Computed values

crystal & case & theory & remark & mean Cl-Pd ICOHP (added Cl bonded to 3 Pd, in an fcc hollow) [eV] & mean Cl-Pd bond order ICOBI (added Cl bonded to 3 Pd, in an fcc hollow) \\
\hline
Cl adsorbed on clean Pd(111), coverage 3.8 nm⁻² & cell area 0.79 nm² & r2SCAN+rVV10 & from a provisional projection; its electronic state is in doubt; r2SCAN+rVV10's magnetism here may be an artefact & -1.61 & 0.24 \\